Calculated properties

hcp Cd was studied in PBEsol, where its density of states within about 0.4 eV of the Fermi level equals 0.269 states/eV per atom, its Drude plasma energy (mean over directions) equals 7.967 eV, its Drude plasma energy (in the basal plane) equals 7.592 eV, its Drude plasma energy (along c) equals 8.669 eV, its resistivity times mean free path, ρλ (mean over directions) equals 12.15 10⁻¹⁶ Ω m² and its resistivity times mean free path, ρλ (in the basal plane) equals 12.94 10⁻¹⁶ Ω m².
Within PBE, MoSiC2 (space group P6_3mc) is found to have a density of states within about 0.4 eV of the Fermi level of 0.450 states/eV per atom.
Ga substituting for Si (site 4 of 5) in TaSi5C6 (space group P3m1) (1 in 20) was studied in PBEsol, where its density of states within about 0.4 eV of the Fermi level equals 0.183 states/eV per atom.
Within WC, Ta2NbCN2 (space group Amm2) is found to have a density of states within about 0.4 eV of the Fermi level of 0.237 states/eV per atom.
Within PBE, Sc substituting for Zr in Zr2NiAs2 (space group P63/mmc) (25% Sc) is found to have a density of states within about 0.4 eV of the Fermi level of 0.307 states/eV per atom.
Nb2VSnO8 (space group Imm2) was studied in r2SCAN, where its density of states within about 0.4 eV of the Fermi level equals 0.298 states/eV per atom, its spin polarisation near the Fermi level equals 55.27 % and its largest spin moment on one atom equals 2.195 μB.
Within r2SCAN, rock-salt LaAs (space group Fm-3m) (remark: doubtful) is found to have a density of states within about 0.4 eV of the Fermi level of 0.075 states/eV per atom.
BaSc4Si3 (space group P4/mmm) was studied in PBE, where its density of states within about 0.4 eV of the Fermi level equals 0.765 states/eV per atom.
Pb substituting for Cd in TiCd (space group P4/nmm) (5.56% Pb) was studied in PBEsol, where its density of states within about 0.4 eV of the Fermi level equals 0.677 states/eV per atom.
Within PBE, K substituting for Ba in trigonal BaSi2 (space group P-3m1) (1 in 9) is found to have a density of states within about 0.4 eV of the Fermi level of 0.330 states/eV per atom.
LaNi2SnSi (space group I4mm) was studied in PBE, where its density of states within about 0.4 eV of the Fermi level equals 0.755 states/eV per atom.
Within LDA, a Ga substitutional on Fe (Ga(Fe)) (site 2 of 2) in FeCoSi (space group P-3m1) (ε_biaxial = -1.2%, strain plane (0001) in the ordered-cell basis, Ga doping level 25%) is found to have a density of states within about 0.4 eV of the Fermi level of 0.678 states/eV per atom, a spin polarisation near the Fermi level of -0.53 %, a net spin moment of the cell of 6.981 μB and a largest spin moment on one atom of 2.868 μB.
A neutral vacancy on the Si sublattice (V(Si)) (next to 1 Co and 3 Ni) in CoNi2Si6 (space group P-3m1) (36 atoms per supercell) was studied in PBE, where its density of states within about 0.4 eV of the Fermi level equals 0.253 states/eV per atom.
An O substitutional on P (O(P)) (site 2 of 2) in ordered NbAs0.25P0.75 (space group C2) (8.33% O doping) was studied in PBEsol, where its density of states within about 0.4 eV of the Fermi level equals 0.286 states/eV per atom.
An Al substitutional on Ge (Al(Ge)) (site 2 of 3) in ordered TiGe0.75Si1.25 (space group C2) (1/9 substitution) was studied in LDA, where its density of states within about 0.4 eV of the Fermi level equals 0.394 states/eV per atom.
Within PBE, an Al substitutional on Sb (Al(Sb)) in Pd2InSb (space group P4/mmm) (25% Al doping) is found to have a density of states within about 0.4 eV of the Fermi level of 0.343 states/eV per atom.
Within PBEsol, a neutral vacancy on the Ir sublattice (V(Ir)) in RhIrO4 (space group Cmmm) (24 atoms per supercell) is found to have a density of states within about 0.4 eV of the Fermi level of 0.624 states/eV per atom.
Within PBEsol, W2MoSi6 (space group C2/m) is found to have a density of states within about 0.4 eV of the Fermi level of 0.134 states/eV per atom.
A neutral Zr vacancy in ZrTi2N3 (space group I4/mmm) (30-atom cell) was studied in PBEsol, where its density of states within about 0.4 eV of the Fermi level equals 0.338 states/eV per atom.
Within PBE, a Zr substitutional on W (Zr(W)) (site 3 of 4) in ordered W0.8Mo0.2N (space group Amm2) (25% Zr doping) is found to have a density of states within about 0.4 eV of the Fermi level of 0.416 states/eV per atom.
Neutral interstitial H (H(i)) in α-Hf (36 atoms per supercell) was studied in vdW-DF-cx, where its density of states within about 0.4 eV of the Fermi level equals 0.873 states/eV per atom.
A neutral vacancy on the Si sublattice (V(Si)) (site 2 of 2) in Ge3Si2C3 (space group P3m1) (32 atoms per supercell) was studied in PBE+D3(BJ), where its density of states within about 0.4 eV of the Fermi level equals 0.142 states/eV per atom.
W substituting for Nb in HfNbCN (space group P3m1) (11.1% W) was studied in r2SCAN, where its density of states within about 0.4 eV of the Fermi level equals 0.201 states/eV per atom.
A Cl substitutional on Se (Cl(Se)) (next to 1 Hf and 2 Ta) in a sheet of HfTaSe4 (-3% in-plane biaxial strain, 12.5% Cl doping) was studied in PBE, where its density of states within about 0.4 eV of the Fermi level equals 0.390 states/eV per atom.
Within PBEsol, ZrTiInN (space group P-6m2) is found to have a density of states within about 0.4 eV of the Fermi level of 0.501 states/eV per atom.
Within r2SCAN+rVV10, Hf3Nb2C2N3 (space group Imm2) is found to have a density of states within about 0.4 eV of the Fermi level of 0.363 states/eV per atom.
Within LDA, TiMoN2 (space group P6_3/mmc) is found to have a density of states within about 0.4 eV of the Fermi level of 0.538 states/eV per atom.
A Zn substitutional on Al (Zn(Al)) (site 4 of 4) in TiTaAl4 (space group Amm2) (1/24 substitution) was studied in PBEsol, where its density of states within about 0.4 eV of the Fermi level equals 0.428 states/eV per atom.
lautite (CuAsS) was studied in r2SCAN, where its density of states within about 0.4 eV of the Fermi level equals 0.077 states/eV per atom.
I substituting for Se (site 2 of 3) in Pt2Se3Te (space group P3m1) (16.7% I) was studied in rev-vdW-DF2, where its density of states within about 0.4 eV of the Fermi level equals 0.420 states/eV per atom.
Ga substituting for Si (next to 4 Ge) in Sn2Si4C3Ge3 (space group Pmm2) (1 in 8) was studied in r2SCAN+rVV10, where its density of states within about 0.4 eV of the Fermi level equals 0.088 states/eV per atom.
Within LAK, WMo2ReS8 (space group Pmm2) is found to have a density of states within about 0.4 eV of the Fermi level of 0.221 states/eV per atom.